Formula & Space group & Case & Theory & Remark & γ_surf [J/m2] \\
\hline
Sr₂PtZn & P2₁/m, no. 11 & (100) face, 5.8 Å film & HISS & doubtful: it includes the strain energy of another functional's geometry & 0.50 \\
ZrCoNiSn & F4̄3m, no. 216 & (110) face, 8.8 Å film & r2SCAN & - & 1.48 \\
KSnH & Ama2, no. 40 & (100) face, 7.0 Å film & PET-OMat-S+D3(BJ) (machine-learned potential) & - & 0.41 \\
Sc₅In₂Al & I4/mmm, no. 139 & (100) face, 11.1 Å film & LDA & doubtful: it includes the strain energy of another functional's geometry & 1.39 \\
Sc₃RuPt₂ & P3̄m1, no. 164 & (101̄0) face, 15.8 Å film & GAM & doubtful: it includes the strain energy of another functional's geometry & 1.66 \\
Sr2Pt2In & C2/c & (100) surface, 5.0 Å film & PBEsol & - & 0.84 \\
ZrTi6Sb6 & P6/mmm & (10-11) surface, 8.6 Å film & r2SCAN & - & 1.14 \\
Ti₄C₂PSe & P6̄m2, no. 187 & (112̄0) face, 6.4 Å film & HSE06 & doubtful: it includes the strain energy of another functional's geometry & 2.22 \\
Zn₅Se₂Te₃ & Imm2, no. 44 & (100) face, 6.3 Å film & r2SCAN & - & 0.36 \\
FeRhCoGa & F-43m & (110) surface, 8.2 Å film & HSE06 & doubtful: it includes the strain energy of another functional's geometry & 2.05 \\
Sc₄InSnC₂ & P6̄m2, no. 187 & (112̄0) face, 5.0 Å film & HSE06 & doubtful: it includes the strain energy of another functional's geometry & 1.61 \\
Sc5Fe & C2/m & (100) surface, 20.4 Å film & HSE06 & doubtful: it includes the strain energy of another functional's geometry & 1.11 \\
BaCa₂Sn & Cmcm, no. 63 & (001) face, 9.0 Å film & HSE06 & doubtful: it includes the strain energy of another functional's geometry & 0.60 \\
FeCo5Pd2 & P3m1 & (11-20) surface, 3.8 Å film & PBEsol & - & 2.41 \\
ZrRhGa & P6̄2m, no. 189 & (101̄0) face, 12.5 Å film & HSE12s & doubtful: it includes the strain energy of another functional's geometry & 2.12 \\
Sc₃Cu₂Al & P4/mmm, no. 123 & (101) face, 9.2 Å film & PBEsol & - & 1.78 \\
BaPd2InGe & P4/nmm & (100) surface, 6.7 Å film & r2SCAN & - & 0.75 \\
SrYAgSTe₂ & Cmcm, no. 63 & (010) face, 7.1 Å film & r2SCAN & - & 0.52 \\
Sc4ZrNi5 & P4/mmm & (110) surface, 4.4 Å film & r2SCAN+rVV10 & - & 1.52 \\
Ti₄CO & I4₁md, no. 109 & (110) face, 4.9 Å film & HISS & doubtful: it includes the strain energy of another functional's geometry & 2.83 \\
WO₂ & Fm3̄m, no. 225 & (111) face, 14.1 Å film & PBEsol & - & 1.09 \\
Ti₃Co₂Al₃ & P6̄2m, no. 189 & (101̄0) face, 5.8 Å film & WC & doubtful: it includes the strain energy of another functional's geometry & 2.64 \\
TaNbN₂ & P6̄m2, no. 187 & (112̄0) face, 8.8 Å film & PBEsol & - & 3.35 \\
VPdS2 & P-6m2 & (11-20) surface, 9.2 Å film & HSE06 & doubtful: it includes the strain energy of another functional's geometry & 1.07 \\